First-principles data

## fragmentation of surface-bound SiH3CH3 into CH3 and SiH3 adsorbates on Si-terminated Mo3Si(110) after preadsorption of 5.9 × 10¹⁴ I atoms/cm², slab area 1.35 × 10⁻¹⁴ cm² per cell
harmonic transition-state theory on r2SCAN+rVV10//rev-vdW-DF2 results
remark: the same calculation in rev-vdW-DF2 missed its lab check on clean surfaces' barriers; an adsorbed state may be short-lived; the layer rearranges into a higher form than its reference, and a lower one may exist
log10(k_rev/s⁻¹) at 300 °C, per site at unit coverages: 10.3

## alpha-alumina [R-3c, No. 167], C incorporated on the Al sublattice adjacent to F incorporated on the O sublattice (C(Al)–F(O)), charge +3, spin 1/2, about C1 symmetry, nucleus: Al with 5 O at 1.80 to 1.92 Å, 1.9 Å from the atom with the most spin
r2SCAN on HSE06 geometries results
quadrupole coupling constant C_Q(²⁷Al): -5.06 MHz
Voronoi spin population of the atom: -0.004 electrons

## cubic diamond (carbon), As-vacancy complex (As(C)–Va(C)), M_tot = 2 μ_B at q = +1, M_tot = 1 μ_B at q = 0
HISS results
mass-weighted displacement ΔQ between charge states +1 and 0: 1.15 amu^½ Å
maximum displacement of any atom between the q = +1 and q = 0 geometries: 0.13 angstrom

## amorphous InGaO_x (In/Ga = 1/2), Ga atom (with a share of the trapped electrons; neighbours O at 1.89, 1.90 and 1.90 Å; nearest metal In at 2.70 Å; 1.47 Å from the defect) at an O vacancy (charge 0; the missing O was bonded to 1 In and 2 Ga; nearest metals Ga at 1.5 Å, In at 1.5 Å, Ga at 2.5 Å, Ga at 3.3 Å and In at 3.4 Å)
DFT-r2SCAN results
remark: such values missed their lab check; a learned potential made the glass
⁷¹Ga NMR quadrupolar coupling parameter C_Q: -15.6 MHz
electric field gradient asymmetry parameter: 0.57

## amorphous InGaO_x (In/Ga = 1/5), O atom (bonded to 3 Ga; to 4 Ga without the defect; 2.50 Å from the defect) at an O vacancy holding one H (charge -1; as H on metal; the missing O was bonded to 3 Ga; nearest metals Ga at 1.4 Å, Ga at 1.9 Å, Ga at 2.0 Å, Ga at 3.2 Å and Ga at 3.5 Å)
DFT-r2SCAN results
remark: such values missed their lab check; a learned potential made the glass; metals trap two of the electrons, and in HSE06 such forms are almost never as stable as charge +1; the sign means little, as η is near 1
¹⁷O quadrupolar coupling constant C_Q: -5.33 MHz
electric field gradient asymmetry parameter: 0.95

## oxidative addition RhH(CO)3(g) + CH3OH(g) → RhH2(CH3O)(CO)3(g)
PW6B95-D3(BJ)//ωB97X-D3(BJ) results
remark: the same calculation in ωB97M-V missed its lab check on activation energies
enthalpy barrier at 298 K with respect to the free reactants on the singlet potential energy surface: 161.6 kJ/mol

## diffusion of the pair of substitutional Cu and a vacancy on Ti sites along the Σ3 (112)[1-10] symmetric tilt grain boundary in rock-salt TiN
DFT-PBEsol results
remark: not checked against measurements
defect formation energy at the boundary minus that of the same defect in bulk TiN: -1.80 eV

## clean (0001) surface of β-Si3N4, surface N atom (bonded to 2 Si, and to C of the adsorbate; 0.2 Å below the adsorbate-free surface's top heavy atom; one of 3 alike) beside intact adsorbed W(CO)6, adsorbed at an areal density of 0.67/nm²
HSE06 ΔSCF on r2SCAN+rVV10 geometries results
remark: its lab check passed, but had no case like this; the surface is metastable, as it has a lower form
N 1s binding energy (referenced to the vacuum level of the adsorbate-free surface, calibrated to one measured line): 403.46 eV
ΔBE(N 1s) vs. the substrate peak: 0.80 eV

## second transition state in the aqueous cleavage of the Ge-O bond of Ge(OH)F2-OSiH3 (a cluster model of SiGe's oxide) by HF2⁻, 3 further explicit waters, etchant at 1 mol/L, associative path; at this point: Ge-F forms and H transfer
B3LYP-D4/C-PCM results
Ge–O distance to the leaving group: 1.820 angstrom
magnitude of the imaginary vibrational frequency: 84 cm⁻¹
internuclear distance of the nascent Ge–F bond: 2.586 angstrom
attack angle relative to the bond to the leaving group: 77 °

## a regular Si-O bond near the interface of nitrided SiO2 on Si(001), 0.9 Å into the amorphous SiO2 from interface 1, total charge 0, reaction: among the atoms of Si-O + HF, a step that breaks F-H and forms Si-F and O-H
r2SCAN+rVV10 + transition-state theory with a kT/h prefactor results
remark: one path at one site in one model; a more direct path may be much lower; not checked against measurements
log10 k_f (k_f in s⁻¹, ZPE-corrected) at 125 °C: -7.7
log10 k_f (k_f in s⁻¹, ZPE-corrected) at 400 °C: 1.0
log10 k_−1 (k_−1 in s⁻¹, reverse step, ZPE-corrected) at 125 °C: 5.1
log10 k_−1 (k_−1 in s⁻¹, reverse step, ZPE-corrected) at 400 °C: 8.5

## amorphous indium gallium zinc oxide (In:Ga:Zn = 2:1:2 in atomic ratio) with interstitial oxygen, where the defect of charge 0 is a peroxide species, first O coordinated to Ga at 1.88 Å and In at 2.24 Å, second to In at 2.19 and 2.24 Å
HSE06 (relaxed in HSE06) results
remark: a learned potential made the glass; not checked against measurements, and a related check on crystals missed; the RPA puts such levels lower in energy; one site in one model; includes a lasting rearrangement of the glass
(−2/0) level's depth below the conduction band minimum: 0.85 eV

## quartz (silica) [P3221, No. 154], Hf incorporated on the Si sublattice adjacent to Hf incorporated on the Si sublattice (Hf(Si)–Hf(Si)), charge +1, spin 1/2, about C1 symmetry, nucleus: Si with 4 O at 1.61 Å, 4.22 Å from the atom with the most spin
r2SCAN on HSE06 geometries results
Voronoi spin population of the atom: 0.000 electrons

## diffusion of the interstitial H along the coincidence interface of Si-terminated CoSi2(111) with β-Si3N4(0001), 4:1 coincidence cell, rotation angle 0°, Si3N4 strained by -1.2% and -1.2%
DFT-r2SCAN results
remark: this method missed its lab check; an idealized interface; depends on the coverage, as the cell is narrow
activation energy for migration along [-101]: 1.46 eV
activation energy for migration along [1-21]: 1.46 eV
excess migration barrier over bulk for the easiest direction: 1.25 eV
migration barrier in the easiest direction minus the bulk's, plus the segregation energy: -0.30 eV

## gaseous Mo(NtBu)2Br, name: bromobis(tert-butylimido)molybdenum
G0W0@ωB97X-D3(BJ)//ωB97X-D3(BJ) results
remark: not checked against measurements
binding energy of occupied level 1, counted from the highest, with levels of like energy grouped: 8.0 eV
binding energy of occupied level 2, counted from the highest, with levels of like energy grouped: 8.9 eV
binding energy of occupied level 3, counted from the highest, with levels of like energy grouped: 9.6 eV
binding energy of occupied level 4, counted from the highest, with levels of like energy grouped: 9.8 eV
binding energy of occupied level 5, counted from the highest, with levels of like energy grouped: 10.2 eV
binding energy of occupied level 6, counted from the highest, with levels of like energy grouped: 10.6 eV

## freestanding nanosheet of polar Pmn2_1-phase HfO2 with (011) faces and 5 cation layers, indexed on a 3.4 × 5.1 × 3.8 Å cell, at -1.5% biaxial strain, bare, faces named by its polarization as cut
r2SCAN+rVV10 results
remark: not checked against measurements; the film left that phase as it relaxed, and what it became depends on the search
(E_slab − N·E_bulk)/(2A), with E_bulk at the same strain as the slab: 1.177 J m⁻²
ΔE vs. unstrained bulk m-phase (P21/c): 438.5 meV per cation
ΔE_vac (P+ surface minus P− surface): 0.00 eV

## gaseous Cr(CO)4(OH2)⁺, quartet, cation of: aquatetracarbonylchromium
B2GP-PLYP-D3(BJ)//ωB97X-D3(BJ) results
remark: a ground state's spin is unsure; spin-contaminated
E_elec(S = 1/2) − E_elec(S = 3/2): -0.29 eV
electronic energy difference (sextet minus quartet): 0.36 eV

## ligand substitution [Bi(C2H3O2)(H2O)6]²⁺ + C2H3O2⁻ ⇄ [Bi(C2H3O2)2(H2O)5]⁺ + H2O in aqueous medium, ligand, in any protonation state: acetate
r2SCAN-D4/SMD//B3LYP-D4 with 12 explicit outer waters results
remark: the same calculation in ωB97M-V/SMD missed its lab check; the method's mean absolute error on like measurements is 2.9 log units; a structure keeps a stray imaginary mode
binding constant expressed as log10 K at 25 °C: 4.3

## diffusion of the interstitial C along the Σ3 (112)[1-10] symmetric tilt grain boundary in L12 Al3Sc
RPBE results
remark: not checked against measurements
defect formation energy at the boundary minus that of the same defect in bulk Al3Sc: -0.68 eV

## amorphous Si2N2O, reaction Si-O + H2S → Si-SH + H-O of one molecule with one Si-O bond, mean over 3 typical bonds
PBE0-D3(BJ) on r2SCAN+rVV10 geometries results
remark: barely checked against measurements; a learned potential made the glass; probably about 0.2 eV too low, to judge by coupled cluster on molecules; at some sites the attacked bond doesn't fully break; includes the molecule's move from another atom, where it may react more easily; at some sites a higher saddle may lie on the way
E_act with respect to the molecule's most favorable state next to the bond: 2.25 eV

## gas-phase protolysis NbCp(CO)4 + CH3OH → Nb(CH3O)(CO)4 + CpH
transition-state theory with Eckart tunneling on r2SCAN-D4//ωB97X-D3(BJ) results
remark: the same calculation in ωB97M-V missed its lab check on rates
log10 k at 100 °C (high-pressure limit, k in cm³ molecule⁻¹ s⁻¹): -27.7
log10 k at 200 °C (high-pressure limit, k in cm³ molecule⁻¹ s⁻¹): -25.0
log10 k at 300 °C (high-pressure limit, k in cm³ molecule⁻¹ s⁻¹): -23.1
log10 k at 400 °C (high-pressure limit, k in cm³ molecule⁻¹ s⁻¹): -21.8

## reactant complex of the gas-phase oxidative addition Ru(cod)(CO)2 + H2O → RuH(cod)(OH)(CO)2, singlet; cod: 1,5-cyclooctadiene
ωB97X-D3(BJ) results
distance between the O and H atoms whose bond is broken in the reaction: 0.97 angstrom
Mayer bond index of the O-H bond that the reaction cleaves: 0.97
d(Ru–O) for the bond formed by the reaction: 2.41 angstrom
MBO(Ru–O) for the bond formed during the reaction: 0.24
d(Ru–H) for the bond formed by the reaction: 2.81 angstrom
MBO(Ru–H) for the bond formed during the reaction: 0.00

## O dangling bond (backed by one Si) with added CH3 near the interface of SiO2 on Si0.75Ge0.25(001) strained to Si, z = 5.4 Å into amorphous SiO2, with z = 0 at interface 1
DFT-r2SCAN results
remark: one site in one model; the site was built around H, so may be tight; a lower structure may be missing; not checked against measurements
passivation reaction energy (negative if exothermic) exchanging atoms with graphite and H2 molecules (Fermi level at mid-gap of Si0.75Ge0.25): -1.95 eV
ΔE_pass for CH4 → 1/2 H2 passivation (exothermic < 0), E_F at midgap of Si0.75Ge0.25: -0.71 eV

## rocksalt-structured AlN with 16.7% of its cation sites taken by Li and 16.7% by P, no applied stress, one SQS realization with cell contents Al32Li8P8N48
HSE06 on r2SCAN+rVV10 geometries results
remark: not checked against measurements
VBM position with the wurtzite VBM as zero, anion-aligned: -1.34 eV
ΔE_c relative to wurtzite (anion-aligned): 0.76 eV

## OH-covered bixbyite In2O3(111), bridging OH site density 3.4 per nm², reaction O-H* + InBr3 → O-InBr2* + HBr (first ligand exchange), slab model with a 1.78 nm² lateral cell
transition-state theory on HSE06-D3(BJ)//r2SCAN+rVV10 results
remark: r2SCAN+rVV10 missed its lab check on barriers; the products lie above the transition state; the saddle may be that of another motion
log k (base 10, s⁻¹) referenced to the adsorbed state, T = 100 °C: -12.4
log k (base 10, s⁻¹) referenced to the adsorbed state, T = 200 °C: -6.7
log k (base 10, s⁻¹) referenced to the adsorbed state, T = 300 °C: -3.1
log k (base 10, s⁻¹) referenced to the adsorbed state, T = 400 °C: -0.5

## amorphous In-Zn oxide (In:Zn = 1:5), O atom (bonded to 2 In and 2 Zn; 3.30 Å from the defect) at an O vacancy holding two H (charge +2; as one H on metal and a hydroxyl; the missing O was bonded to 2 In and 2 Zn; nearest metals Zn at 1.8 Å, In at 2.4 Å, In at 2.4 Å, Zn at 2.8 Å and Zn at 3.6 Å)
DFT-r2SCAN results
remark: not checked against measurements; a learned potential made the glass; without the cell's charged background, about 0.2 eV higher per unit of positive charge; with the core hole its sign may differ
ΔE_B(O 1s, initial state) with respect to the pristine-film O average: 0.24 eV
initial-state contribution to the O 1s binding energy shift, referenced to the same atom with no defect present: 0.08 eV

## sphalerite (zinc sulfide), Al incorporated on the Zn sublattice adjacent to an interstitial H atom (Al(Zn)–H(i)), charge 0, atom: Al with 1 H at 1.64 Å and 4 S at 2.32 to 2.56 Å, part of the defect
HSE06 ΔSCF on r2SCAN geometries results
remark: such values missed their lab check, which had only other elements
ΔE_B(Al 2p) relative to Al_Zn (q = +1): -1.08 eV

## reaction cyclo[C(CH3)N(CH3)SiN(CH3)]* → SiN(C(CH3)(NCH3))(CH3)* on Ni/Si-terminated NiSi(010) (axes b < a < c)
optB88-vdW//rev-vdW-DF2 results
remark: the same calculation in rev-vdW-DF2 missed its lab check
E_a from the adsorbed reactant: 0.16 eV

## aqueous hydrolytic cleavage of the Si–Si bond of SiF3–SiF3 by water, a molecular cluster model of silicon, associative reaction in pure water with 3 more waters included explicitly
PBE0-D3(BJ)/SMD//B3LYP-D4 results
remark: this method missed its lab check; in ωB97M-V/SMD it lies below a neighboring minimum, so is no barrier from that side
TS4 Gibbs energy ΔG referenced to the separate reactants at 25 °C (transfer of hydrogen): 2.7 kJ/mol

## amorphous InGaZnO4, O atom (bonded to 2 Ga and 2 Zn; 3.30 Å from the defect) at an O vacancy (charge +2; the missing O was bonded to 1 In, 1 Ga and 2 Zn; nearest metals Zn at 2.2 Å, Zn at 2.4 Å, Ga at 2.5 Å, In at 2.6 Å and Ga at 3.5 Å)
DFT-r2SCAN results
remark: not checked against measurements; a learned potential made the glass; without the cell's charged background, about 0.2 eV higher per unit of positive charge; with the core hole its sign may differ
ΔE_B(O 1s, initial state) with respect to the pristine-film O average: 0.31 eV
initial-state contribution to the O 1s binding energy shift, referenced to the same atom with no defect present: 0.06 eV

## [Sr(C2H3O2)(OH)(H2O)6](aq), distorted capped square antiprismatic, singlet, ligand bound by 2 carboxyl O; ligand, in any protonation state: acetate
B3LYP-D4/C-PCM with no outer waters results
shortest distance from Sr to a coordinated carboxyl O atom: 2.611 angstrom
Sr–O(ligand carboxyl) bond length (max.): 2.618 angstrom
min. Sr–water bond length: 2.606 angstrom
maximum Sr–O(water) bond length: 2.702 angstrom
Sr–O_OH distance: 3.210 angstrom

## amorphous InGaO_x (In/Ga = 2/1), 11 O atoms (those within 4 Å of the defect) at an O vacancy (charge +2; the missing O was bonded to 3 In and 1 Ga; nearest metals In at 2.4 Å, Ga at 2.5 Å, In at 2.5 Å, In at 2.6 Å and Ga at 3.3 Å)
DFT-r2SCAN results
remark: not checked against measurements; a learned potential made the glass; includes a lasting rearrangement of the glass; without the cell's charged background, about 0.2 eV higher per unit of positive charge
average initial-state O 1s core-level binding energy shift relative to the same atoms in the defect-free structure: 0.23 eV

## sigma-5 (310)[001] symmetric tilt grain boundary in fcc Ir with Ag impurity, replacing Ir at the most open boundary site, coverage of one solute atom per 0.94 nm²
DFT-r2SCAN results
remark: this method missed its lab check
dopant or impurity segregation energy, bulk Ir substitutional site as zero (negative if trapped): -1.04 eV